{"formula": "zinc-blende AlAs", "sg": "F-43m", "case": "B on Al's site, neutral, 1e20 defects/cm³", "xc": "r²SCAN + T-matrix and Boltzmann transport", "remark": "this method missed its lab check", "reduction in lattice thermal conductivity at 300 K [%]": 43, "defect-induced thermal resistivity at 300 K [m K/kW]": 7.6}
{"formula": "aqueous conversion of [Bi(NH3)3(H2O)3]³⁺ (roughly octahedral, singlet) to [Bi(NH3)3(H2O)2]³⁺ (square pyramidal, singlet)", "case": "balanced by liquid water", "xc": "r²SCAN-D4/SMD//B3LYP-D4 with no outer waters", "remark": "not checked against measurements", "standard ΔG at 25 °C [kJ mol⁻¹]": 5.6}
{"formula": "Ir(EtCp)(cod) adsorbed on Ir(111) precovered with 5.0 O per nm²", "case": "1.61 nm² cell, cod: 1,5-cyclooctadiene", "xc": "optB88-vdW//rev-vdW-DF2", "remark": "the same calculation in rev-vdW-DF2 missed its lab check on clean surfaces", "E_ads (negative if bound) [eV]": -1.68, "weakening of adsorption relative to the clean surface (positive if weaker) [eV]": -0.22}
{"formula": "interstitial H in amorphous Ga-Zn oxide (Ga:Zn = 2:1)", "xc": "HSE06 (relaxed in HSE06)", "remark": "a learned potential made the glass; the activation energy is too high, to judge by measurements", "standard deviation over samples of the long-range migration barrier from the deepest site, charge +1 [eV]": 0.11}
{"formula": "gaseous MoF5(SH)", "case": "name: pentafluoro(sulfanyl)molybdenum", "xc": "r²SCAN-D4//ωB97X-D3(BJ)", "remark": "not checked against measurements", "ionisation energy (vertical) [eV]": 10.99, "adiabatic IE with rearrangement upon ionization [eV]": 10.38, "vertical EA [eV]": 2.82, "electron affinity (adiabatic) [eV]": 3.70, "vertical detachment energy of the anion [eV]": 3.93}
{"formula": "amorphous In-Ga-Zn oxide (In:Ga:Zn = 2:2:1)", "case": "Zn atom (bonded to 4 O at 1.98 to 2.09 Å), defect-free, quenched sample 8", "xc": "DFT (r2SCAN)", "remark": "such values missed their lab check; a learned potential made the glass", "⁶⁷Zn quadrupole coupling C_Q (eQV_zz/h) [MHz]": 16.7, "asymmetry parameter of the nuclear quadrupole interaction": 0.09}
{"formula": "Co-site Ni at the Σ11 symmetric tilt grain boundary with (113) boundary plane and [1-10] tilt axis in fluorite CoSi2", "case": "substituting on the most compressed Co site, one solute atom per 0.94 nm²", "xc": "DFT (r2SCAN)", "remark": "not checked against measurements", "E_seg relative to a substitutional site in bulk CoSi2 (negative if bound) [eV]": 0.37}
{"formula": "polar orthorhombic Hf0.5Zr0.5O2 (space group 29) with cation-site Sr at 3.12% and compensating O vacancies on 1.56% of the O sublattice", "case": "(111) film at +3% biaxial strain, one quasi-random Zr16Hf15SrO63 cell", "xc": "r²SCAN+rVV10", "mean Sr charge state from Bader partitioning, positive for electron loss [e]": 1.60, "mean Hf charge state from Bader partitioning, positive for electron loss [e]": 2.73, "mean Zr charge state from Bader partitioning, positive for electron loss [e]": 2.69, "mean O charge state from Bader partitioning, positive for electron loss [e]": -1.36}
{"formula": "SnAuY", "sg": "No. 186", "case": "r2SCAN structure", "xc": "DFT (PBEsol)", "ρλ along the a axis at constant λ [×10⁻¹⁶ Ω m²]": 74.7, "ρ₀λ product along c (constant mean free path approximation) [×10⁻¹⁶ Ω m²]": 137, "constant-mean-free-path ρλ (harmonic mean over the three principal axes) [×10⁻¹⁶ Ω m²]": 88.1}
{"formula": "gaseous In(OAc)2", "case": "name: bis(acetato)indium", "xc": "PBE0-D3(BJ)//ωB97X-D3(BJ)", "remark": "not checked against measurements", "ionisation energy (vertical) [eV]": 8.09, "AIE [eV]": 6.90, "vertical EA [eV]": 1.71, "electron affinity (adiabatic) [eV]": 2.54, "vertical detachment energy of the anion [eV]": 3.24}
{"formula": "β-Ga2O3", "case": "substitutional As on the O site, on the O site with 3 Ga neighbours at a mean 1.91 Å, net spin 0 μB at charge +3 and 1 μB at charge +2, in a metastable form at charge +3", "xc": "DFT (r2SCAN)", "remark": "it has rearranged away from the named sites; one charge is never the lowest (negative U); this method missed its lab check", "(2+/3+) CTL above the VBM [eV]": 1.55, "(2+/3+) CTL below the CBM [eV]": 1.47}
{"formula": "gas-phase dissociation GeH3(OSiMe3)⁻ → GeH2(OSiMe3)⁻ + H", "xc": "ωB97M-V//ωB97X-D3(BJ)", "remark": "not checked against measurements; the ion is at best metastable", "dissociation energy D_0 [eV]": 0.99}